GGA-PBEsol gives orthorhombic MnCoNi₂ [Pmmm, orthorhombic] an electronic DOS in a window of about ±0.4 eV centered on the Fermi energy of 1.273 states/eV per atom and a largest on-site spin moment of 2.733 Bohr magnetons.

GGA-PBE gives a free-standing 2D crystal of Fe₂PCl an electronic DOS in a window of about ±0.2 eV centered on the Fermi energy of 0.564 states/eV per atom, a spin polarization P close to the Fermi level of -4.44 % and a largest on-site spin moment of 2.549 Bohr magnetons.

GGA-PBE predicts that orthorhombic Cu₅ZnP₂BiAs [Amm2, orthorhombic] has a calculated electronic band gap of 0.0 eV.

rev-vdW-DF2 gives orthorhombic MgGeO₂ [Cmc2₁, orthorhombic] (uniaxially strained by -0.75% along [010]) a mean atomic volume of 12 Å³ per atom.

r²SCAN gives TaNb3P4 [Pmm2] a distance from Ta to its farthest first-shell neighbor of 2.541 angstrom.

DFT-LDA gives trigonal ordered W₀.₅Mo₀.₅Se₂ [P-3m1, trigonal] (under 6 GPa pressure) a reciprocal of the direction-averaged inverse hole effective mass of 0.792 m_e.

MS2 predicts that hexagonal CuHg₄As₃ [P-6m2, hexagonal] has a calculated electronic band gap of 0.0 eV.

r²SCAN predicts that orthorhombic ordered Sn₀.₅Ge₀.₅O₂ [Cmmm, orthorhombic] (uniaxially strained by -1.5% along [010]) has a strain-induced change in total energy of 3.724 meV/atom and a uniaxial tensile stress (negative in compression) of -7.048 GPa.